Computed values

Compound, Symmetry, Theory, Result
BaDyFe2O5, Pmma, r2SCAN+U, valence-band separation E_v1 − E_v2 within the VBM spin channel 0.00 eV
HfMo2Be9, R-3m, r2SCAN, density of states at the Fermi energy 0.092 per eV per atom
Ba4N2ICl, R-3m, r2SCAN+rVV10, m_e* (DOS) 1.4 m0; effective density of states for electrons at T = 300 K 4.1e+19 cm^-3; energy distance from the lowest conduction band to the next 0.28 eV; hole eff. mass 2.2 m0; hole DOS mass m_dh 5.0 m0; effective density of states at the valence band edge at 300 K 2.8e+20 cm^-3
Ga2Al3O8, C2/m, r2SCAN, net magnetization 0.08 μB/atom
Ti3Fe4Zn, P4/mmm, r2SCAN, magnetisation μ_0M 0.51 T; spin polarization ratio at the Fermi level -4 %
HfCuIn, P6_3mc, r2SCAN, C_abs/V of a small sphere in water (400–700 nm) 13 μm²/μm³; C_abs/V of a small sphere in water (700–1350 nm) 4.3 μm²/μm³
Cs2TeI2Cl4, I4/mmm, r2SCAN+rVV10 shifted to the HSE06 gap, static refractive index n(0) 2.23; high-frequency dielectric constant ε_∞ 4.96; RI at 589 nm 2.59; optical anisotropy Δn in the long-wavelength limit 0.449; optical anisotropy Δn (589 nm) 0.993; direct-transition absorption onset at α = 1 × 10⁴ cm⁻¹ 2.45 eV
SrAg8In4, I4/mmm, r2SCAN, mean Sr Bader volume 19.8 Å³; mean Ag Bader volume 21.3 Å³; mean In Bader volume 20.4 Å³
Cu3In2(PO4)4, P2_1/c, HSE06, largest unsigned sphere-projected magnetic moment among copper sites 0.78 μB
Na6Ni3MnSb2O12, P2, r2SCAN+U, m_e* (DOS) 0.34 m0; effective density of states for electrons at T = 300 K 5e+18 cm^-3; separation between the lowest conduction band and the next one of the same spin 1.02 eV; spin splitting between the conduction band edges 0.01 eV; hole eff. mass 11 m0; hole DOS mass m_dh 8.8 m0
CaAu4InGa2, R-3m, r2SCAN, modulus of rigidity (G) 18.3 GPa; elastic modulus (E) 50.6 GPa; Poisson ratio (ν) 0.38; volumetric mass density 10.9 g/cc; inverse volume compressibility 61.8 GPa; universal anisotropic index 1.9
CsRbAuAs, P21/m, r2SCAN+rVV10 shifted to the HSE06 gap, 589 nm refractive index along an indicatrix axis inclined at 30° to a 2.57; n at 589 nm along the indicatrix axis 48° from the crystallographic c axis 3.39; refractive index along the b axis at 589 nm 3.56
Ca2FeO3Br, P4/nmm, r2SCAN+U+rVV10, modulus of rigidity (G) 37.9 GPa; elastic modulus (E) 93.0 GPa; Poisson ratio (ν) 0.23; volumetric mass density 4.07 g/cc; inverse volume compressibility 43.4 GPa; universal anisotropic index 1.8
CuMg4Al9Si9O36, P2, HSE06, computed band gap 4.35 eV
Tl2VF6, C2/m, r2SCAN+U, VBM offset between the two spin channels 1.41 eV; width of the fully spin-polarized energy window above the CBM 0.78 eV
ZnAlSn2As4, I-42m, r2SCAN+rVV10, imaginary part of the dielectric constant due to interband transitions at 3 eV 10; imaginary part of the dielectric constant due to interband transitions at 5 eV 12
In2CrCl4, I4/mmm, r2SCAN+U+rVV10, width of the hyperbolic region 0.26 eV; average imaginary part of the interband relative permittivity (800–2500 nm) 1.4
C20H28N8Na2NiO6, P-1, r2SCAN+rVV10 shifted to the HSE06 gap, direct-transition absorption onset at α = 1 × 10⁴ cm⁻¹ 4.52 eV; computed absorption threshold measured from the band-gap energy 0.22 eV; direct-transition absorption onset at α = 10 × 10⁴ cm⁻¹ 4.57 eV; direct-transition absorption coefficient α(589 nm) 0.00 per μm; theoretical maximum power conversion efficiency of a 0.5 μm thick solar cell from direct absorption 0.0 %
ScCu2Sn2, I4/mmm, r2SCAN, mean Sc Bader volume 13.7 Å³; mean Cu Bader volume 15.5 Å³; mean Sn Bader volume 26.0 Å³
Mg2ZnAl3, R-3m, r2SCAN, imaginary part of the dielectric constant due to interband transitions at 0.5 eV 104; imaginary part of the dielectric constant due to interband transitions at 0.75 eV 74; imaginary part of the dielectric constant due to interband transitions at 1 eV 53; imaginary part of the dielectric constant due to interband transitions at 1.25 eV 40; imaginary part of the dielectric constant due to interband transitions at 1.5 eV 36; imaginary part of the dielectric constant due to interband transitions at 2 eV 27
Y2RuGa, P4/mmm, r2SCAN, ⟨q_Bader⟩(Y) 1.52 e; ⟨q_Bader⟩(Ru) -1.80 e; ⟨q_Bader⟩(Ga) -1.25 e
Cs3KNa2As2, P3m1, r2SCAN+rVV10 shifted to the HSE06 gap, n(E ⊥ c) at 589 nm 3.19; index of refraction along c at a wavelength of 589 nm 3.16
C13H13NO3, P2_1, r2SCAN+rVV10, average volume per atom 8.9 Å3/atom
K4La3CeS8, R-3m, r2SCAN+rVV10, VBM offset between the two spin channels 2.01 eV; width of the fully spin-polarized energy window above the CBM 0.05 eV